Calculated properties

CuHg2AlTe4 [I-4], temperature: 300 by derived from AMSET without the carriers' screening of phonons (r2SCAN's bands fitted to HSE06's, with spin-orbit coupling), and from the phonons' Boltzmann equation (r2SCAN+rVV10) -> peak figure of merit with holes at 300 K for the calculated lattice 0.193
Ag$_{2}$BeGeO$_{4}$ [I$\bar{4}$] by derived from AMSET without the carriers' screening of phonons (r2SCAN's bands fitted to HSE06's, with spin-orbit coupling), and from the phonons' Boltzmann equation (r2SCAN) -> peak figure of merit with holes at 300 K for the calculated lattice 0.068
MgIn$_{2}$GeN$_{4}$ [Pmn2$_{1}$], temperature: 300, bands: hse06, carriers: holes, doping: 19 by derived from AMSET without the carriers' screening of phonons (r2SCAN's bands fitted to HSE06's, with spin-orbit coupling), and from the phonons' Boltzmann equation (r2SCAN+rVV10) -> peak figure of merit with holes at 300 K for the calculated lattice 0.0060
CuCd$_{2}$GaTe$_{4}$ [I$\bar{4}$2m] by derived from AMSET without the carriers' screening of phonons (r2SCAN's bands fitted to HSE06's, with spin-orbit coupling), and from the phonons' Boltzmann equation (r2SCAN+rVV10) -> peak figure of merit with holes at 300 K for the calculated lattice 0.071